Computed values

hexagonal MnNiGe (P63/mmc) was studied in r²SCAN, where its mean net atomic charge of Mn from Bader analysis equals 0.75 e, its mean net atomic charge of Ni from Bader analysis equals -0.43 e and its mean net atomic charge of Ge from Bader analysis equals -0.33 e. Within r2SCAN+rVV10, C9H9Br3 (P-1) is found to have a band gap pressure coefficient of -6.4 meV/GPa, a calculated change in band gap per unit volumetric strain of 0.08 eV, a calculated volume deformation potential of the minimum direct band gap of -0.12 eV and a bulk modulus B of 12.2 GPa. Rb2NiBr5 (I4mm) was studied in r2SCAN+U+rVV10, where its average volume per atom equals 33.0 Å³ per atom. Within r²SCAN, Y2CH2 (P-3m1) is found to have a reflectivity (450 nm) of 24 %, a reflectivity (550 nm) of 30 %, a reflectivity (633 nm) of 35 % and a reflectivity (650 nm) of 36 %. Within r²SCAN, Sc3Mg4Ag (P4/mmm) is found to have a bulk resistivity times mean free path along the axis where the product is largest of 21.3 ×10⁻¹⁶ Ω m². Within r²SCAN, Li2CeF6 (P-31m) is found to have a mean net atomic charge of Li from Bader analysis of 0.92 e, a mean net atomic charge of Ce from Bader analysis of 2.67 e and a mean net atomic charge of F from Bader analysis of -0.75 e. Ba2LaCu2NbO8 (I4/mcm) was studied in r²SCAN, where its Pugh's ratio B/G equals 1.81, its speed of longitudinal sound waves equals 5.89 km/s, its transverse elastic wave velocity v_t equals 3.33 km/s, its average acoustic velocity equals 3.70 km/s, its T_D equals 462 K and its minimum lattice contribution to the thermal conductivity equals 1.2 W m-1 K-1. Within r²SCAN, CaIrGaSn (C2/m) is found to have a single-crystal elastic constant C46 of 3.8 GPa. Within r²SCAN, TlCu6O8Cl (Fm-3m) is found to have a mean Cu spin moment together with the spin it induces in its surroundings of 0.58 Bohr magnetons. LaPtZn2Si (Imm2) was studied in r²SCAN, where its unscreened free-carrier plasma energy ħω_p equals 4.88 eV, its smallest principal value of unscreened ħω_p equals 4.58 eV, its ħω of the lowest plasmon equals 14.03 eV, its localised surface plasmon Q factor (−ε_1/ε_2) for 633 nm light equals 0.40, its total solar absorptance of an opaque surface equals 41 % and its visible light transmittance of a 10 nm film equals 35 %. Ni3InGa2 (P6/mmm) was studied in r²SCAN, where its interband part of Im ε(ω) at a photon energy of 3 eV equals 8.6 and its interband part of Im ε(ω) at a photon energy of 5 eV equals 9.9. Within r2SCAN+rVV10, Y6ZnBi2 (P-62m) is found to have a DOS at E_F with SOC of 0.40 per eV per atom. Within r²SCAN, Y2AgO2 (I4/mmm) is found to have a mean net atomic charge of Ag from Bader analysis of -1.20 e, a mean net atomic charge of Y from Bader analysis of 2.04 e and a mean net atomic charge of O from Bader analysis of -1.44 e. BaPd4SnP2 (P4/mmm) was studied in r²SCAN, where its absorption cross section per particle volume (C_abs/V) for a small sphere immersed in water, 400 to 700 nm equals 27 μm²/μm³ and its absorption cross section per particle volume (C_abs/V) for a small sphere immersed in water, 700 to 1350 nm equals 6.4 μm²/μm³. Ti2MnFe (P4/mmm) was studied in r²SCAN, where its enthalpy of formation equals -0.17 eV/atom. TaVCo (Amm2) was studied in r²SCAN, where its largest on-site spin moment (sphere-integrated) equals 1.41 Bohr magnetons and its total energy of the lowest non-AM ordering minus that of the lowest AM ordering equals -27 meV per magnetic atom. Within r²SCAN, Ag3Mg2(PO4)3 (C2/c) is found to have an average volume per atom of 11.4 Å³ per atom. Within r2SCAN+U, ZnCr2(SeO3)4 (Pc) is found to have an effective electron mass at 9° to the [10−1] direction of 1.1 m0, an effective electron mass in the b direction of 1.6 m0 and an effective electron mass at 8° to the [101] direction of 2.6 m0. Within r2SCAN+U, MnTaMoO6 (P42nm) is found to have a mean net atomic charge of Mn from Bader analysis of 1.63 e, a mean net atomic charge of Ta from Bader analysis of 3.03 e, a mean net atomic charge of Mo from Bader analysis of 2.67 e and a mean net atomic charge of O from Bader analysis of -1.22 e. Nb2MoB2 (P4/mbm) was studied in r²SCAN, where its real permittivity ε′ at 633 nm equals 5.5 and its imaginary part of the relative permittivity at 633 nm equals 24. Li3LaU2Se6 (C2/m) was studied in r²SCAN, where its Li–Se nearest-neighbor distance equals 2.83 Å, its U–Se nearest-neighbor distance equals 2.94 Å and its La–Se nearest-neighbor distance equals 3.00 Å. Within r2SCAN+U, CaNi2O4 (Cmcm) is found to have a Ni 3d orbital occupancy per atom of 8.1, a DOS-weighted average of E − E_F over occupied Ni 3d states of -3.68 eV, an O 2p orbital occupancy per atom of 5.1 and a DOS-weighted average of E − E_F over occupied O 2p states of -3.10 eV. V3Ag (Cmmm) was studied in r²SCAN, where its absorption cross section per particle volume (C_abs/V) for a small sphere immersed in water, 400 to 700 nm equals 13 μm²/μm³ and its absorption cross section per particle volume (C_abs/V) for a small sphere immersed in water, 700 to 1350 nm equals 3.9 μm²/μm³. Within r²SCAN, Sr2Ca5Sn3N2 (Cmmm) is found to have an absorption cross section per particle volume (C_abs/V) for a small sphere immersed in water, 400 to 700 nm of 12 μm²/μm³ and an absorption cross section per particle volume (C_abs/V) for a small sphere immersed in water, 700 to 1350 nm of 3.3 μm²/μm³.